Computed values

* amorphous SiO2 with 4.1 OH/nm², reaction O-H* + Hf(NEtMe)4 → O-Hf(NEtMe)3* + HNEtMe (Hf(NEtMe)4 = tetrakis(ethylmethylamido)hafnium) at a full inhibitor layer of trimethoxy(propyl)silane (bound by Si(nPr)(OMe)3 + H* → SiC5H13O2* + CH4O; 2.8 per nm²), less one molecule per cell,, 1.45 nm² cell, gas at 10 Pa: transition-state theory on r2SCAN+rVV10 (remark: not checked against measurements; one patch of a glass that a learned potential made; the slab has a lower form; with estimated vibrations) Arrhenius activation energy of the gaseous product's desorption step, 250 °C 0.63 eV, log10 A (s⁻¹) for desorption of the gaseous product at 250 °C 18.1, log10(k_des/s⁻¹) of the gaseous product at 250 °C 12.0